First-principles data

Task: estimate the MS2 result for hexagonal Laves phase Fe<sub>2</sub>Ta.
Answer: μ<sub>spin</sub>(Ta) 0.25 Bohr magnetons and μ<sub>spin</sub>(Fe) 1.68 Bohr magnetons